{"compound": "Pd₂Cu₃In₃", "space_group": "P6̄2m", "method": "LDA", "computed E_gap [eV]": 0.00}
{"compound": "AuCu", "space_group": "P213", "method": "HSE06", "DOS within ~0.2 eV of EF [states/eV per atom]": 0.252}